Computed values

Q: What does DFT (r2SCAN) give for an O vacancy with added NH near the interface of amorphous HfO2 on amorphous In2O3 (5.4 Å into the amorphous HfO2 from interface 1) (remark: one site in one model; a nearby site is lower; a lower state of another sort isn't counted; a lower structure may be missing; the passivant doesn't stay bonded at the defect; includes a wider rearrangement of the stack; not checked against measurements)?
A: The passivation reaction energy (negative if exothermic) exchanging atoms with N₂ molecules and H₂ molecules, Fermi level at mid-gap of amorphous In₂O₃ is 0.51 eV and the passivation energy, NH₃ in and H₂ out, exothermic < 0, Fermi level at amorphous In₂O₃ mid-gap is 1.50 eV.

Task: estimate the DFT (r2SCAN) result for an O-vacancy defect with NH added, near the a-SiO₂/a-InGaZnO₄ heterointerface (1.3 Å into the amorphous InGaZnO4 from interface 1) (remark: one site in one model; a lower structure may be missing; not checked against measurements).
Answer: passivation reaction energy (negative if exothermic) exchanging atoms with N₂ molecules and H₂ molecules, Fermi level at mid-gap of amorphous InGaZnO₄ 0.72 eV and passivation energy, NH₃ in and H₂ out, exothermic < 0, Fermi level at amorphous InGaZnO₄ mid-gap 1.71 eV